atomic hydrogen on Al(111), 2.0 H/nm², most stable site; BEEF-vdW on rescaled rev-vdW-DF2 geometries (remark: the same calculation in rev-vdW-DF2 missed its lab check on pure metals); adsorption energy (H taken from gaseous ½ H2, negative if exothermic) 0.35 eV
AlMe3 adsorbed on θ-TaN(0001), with a full layer of NH in the places of the next N, non-dissociative adsorption, θ = 1.12 nm⁻²; rev-vdW-DF2 (remark: not checked against measurements; an idealized termination); adsorption energy (against half a free Al2Me6 molecule) -0.23 eV
one Ne atom on free-standing pristine monolayer 1T-HfS2; rev-vdW-DF2 on r²SCAN+rVV10 geometries (remark: r2SCAN+rVV10 missed its lab check on the few such cases measured); adsorption energy (in its physisorption well, negative if bound) -0.036 eV
atomic Cl on the Pd(100) surface, 1.6 Cl atoms/nm², most stable site; RPBE on rescaled rev-vdW-DF2 geometries (remark: the same calculation in rev-vdW-DF2 missed its lab check on pure metals); adsorption energy (Cl taken from gaseous HCl minus ½ H2, negative if exothermic) -0.68 eV
AlCl3 adsorbate on a GaN(10-10) slab whose top Ga each carry one F and whose top N each carry one H, non-dissociative adsorption, θ = 1.01 nm⁻²; HSE06-D3//r²SCAN+rVV10 (remark: not checked against measurements; at best metastable, as a reacted form is lower in r2SCAN+rVV10); adsorption energy (against half a free Al2Cl6 molecule) -1.00 eV
adsorbed S atom on CoSi2(111) with Si termination, 2.0 S/nm², most stable site; RPBE on rescaled rev-vdW-DF2 geometries (remark: the same calculation in rev-vdW-DF2 missed its lab check on pure metals; the thin clean slab is slightly more stable with its upper planes slid); adsorption energy (S taken from gaseous H2S minus H2, negative if exothermic) -0.69 eV
adsorbed N atom on NiSi2(111) with Si termination, 2.0 N/nm², most stable site; rev-vdW-DF2 (remark: this method missed its lab check on pure metals); adsorption energy (N taken from gaseous NH3 minus 3/2 H2, negative if exothermic) 1.41 eV
AlMe2Cl adsorbed on zinc-blende ZnS(110), with one H2S for each top Zn, a third of them split into SH and H, non-dissociative adsorption, θ = 0.82 nm⁻²; rev-vdW-DF2//r²SCAN+rVV10 (remark: not checked against measurements); adsorption energy (against half a free [AlMe2Cl]2 molecule) -0.54 eV
O adsorbed on Al/Sc-terminated Al3Sc(111), 1.1 O/nm², most stable site; r²SCAN+rVV10 on rescaled rev-vdW-DF2 geometries (remark: the same calculation in rev-vdW-DF2 missed its lab check on pure metals); adsorption energy (O taken from gaseous H2O minus H2, negative if exothermic) -2.36 eV
AlMe2Cl adsorbed on fluorinated bixbyite Y2O3(111), with 3.1 bridging F per nm², non-dissociative adsorption, θ = 0.52 nm⁻²; HSE06-D3//r²SCAN+rVV10 (remark: not checked against measurements); adsorption energy (against half a free [AlMe2Cl]2 molecule) -2.49 eV
trimethylaluminum (TMA) adsorbed on clean Ni(100), non-dissociative adsorption, θ = 1.04 nm⁻²; rev-vdW-DF2 (remark: the same calculation in r2SCAN+rVV10 missed its lab check; at best metastable, as a reacted form is lower in r2SCAN+rVV10); adsorption energy (against half a free Al2Me6 molecule) -1.31 eV
isolated H2 molecule on defect-free, free-standing hexagonal bilayer SiO2; RPBE-D3(0) on r²SCAN+rVV10 geometries (remark: r2SCAN+rVV10 missed its lab check on the few such cases measured); adsorption energy (in its physisorption well, negative if bound) -0.079 eV; energy relative to the free gas (in its well within the opening) -0.104 eV
AlMe2Cl/Si(111):F with one F on every top Si atom, non-dissociative adsorption, θ = 0.87 nm⁻²; HSE06-D3//r²SCAN+rVV10 (remark: not checked against measurements; an idealized termination; at best metastable, as a reacted form is lower in r2SCAN+rVV10); adsorption energy (against half a free [AlMe2Cl]2 molecule) 0.21 eV
BH3 on the bare NiAl(110) surface, non-dissociative adsorption, θ = 1.08 nm⁻²; vdW-DF2 (remark: the same calculation in r2SCAN+rVV10 missed its lab check); adsorption energy (against half a free B2H6 molecule) -0.04 eV
AlCl3 on the bare ZrN(100) surface, non-dissociative adsorption, θ = 0.73 nm⁻²; r²SCAN+rVV10 (remark: this method missed its lab check); adsorption energy (against half a free Al2Cl6 molecule) -2.93 eV
AlMe3 adsorbed on bare NiSi(010), in the setting Pnma, whose b is the shortest axis, non-dissociative adsorption, θ = 0.89 nm⁻²; vdW-DF2 (remark: not checked against measurements; the slab relaxes otherwise than in r2SCAN+rVV10; the thin slab distorts; the surface is metastable, as it has a lower form; at best metastable, as a reacted form is lower in r2SCAN+rVV10); adsorption energy (against half a free Al2Me6 molecule) -0.11 eV
AlMe2Cl adsorbed on β-Si3N4(0001) with 6.0 OH and 6.0 NH per nm², non-dissociative adsorption, θ = 0.67 nm⁻²; r²SCAN+rVV10 (remark: not checked against measurements; the surface is metastable, as it has a lower form; a bond of the surface opens); adsorption energy (against half a free [AlMe2Cl]2 molecule) -0.88 eV
one H2O molecule on free-standing monolayer 1H-MoS2 with one S vacancy in the upper face; HSE06-D3(BJ) on r²SCAN+rVV10 geometries (remark: r2SCAN+rVV10 missed its lab check on the few such cases measured); adsorption energy (in its physisorption well on the upper side, negative if bound) -0.232 eV
AlMe3 adsorbed on amorphous InGaZnO4 with 6.9 OH per nm², coverage 0.86 per nm², intact; HSE06-D3//r²SCAN+rVV10 (remark: not checked against measurements; one small patch, and a learned potential made the glass; the surface is metastable, as it has a lower form; at best metastable, as a reacted form is lower in r2SCAN+rVV10); adsorption energy (against half a free Al2Me6 molecule) -1.34 eV
pristine free-standing h-BN monolayer with one Ar atom on its surface; rev-vdW-DF2 on r²SCAN+rVV10 geometries (remark: r2SCAN+rVV10 missed its lab check on the few such cases measured); adsorption energy (in its physisorption well, negative if bound) -0.090 eV
AlMe3 adsorbed on TiN(111), with a full layer of F in the places of the next N, coverage 1.08 per nm², intact; rev-vdW-DF2 (remark: not checked against measurements; an idealized termination); adsorption energy (against half a free Al2Me6 molecule) 0.02 eV
clean Si(001)-2×1 terminated by a monolayer of Ge, reaction As4(g) → As4* (adsorption of a growth species), 2.36 nm² simulation cell; HSE06-D3(BJ)//r²SCAN+rVV10 (remark: not checked against measurements); adsorption energy (negative if bound) -1.75 eV
atomic B on the stepped Mo(321) surface, 1.8 B/nm², most stable site; r²SCAN+rVV10 on rescaled rev-vdW-DF2 geometries (remark: the same calculation in rev-vdW-DF2 missed its lab check on pure metals); adsorption energy (B taken from gaseous BH3 minus 3/2 H2, negative if exothermic) -1.31 eV
B adsorbed on Co/Si-terminated CoSi(100), 1.3 B/nm², most stable site; RPBE on rescaled rev-vdW-DF2 geometries (remark: the same calculation in rev-vdW-DF2 missed its lab check on pure metals; the clean slab may be magnetic; run without spin, though it may be magnetic); adsorption energy (B taken from gaseous BH3 minus 3/2 H2, negative if exothermic) 0.30 eV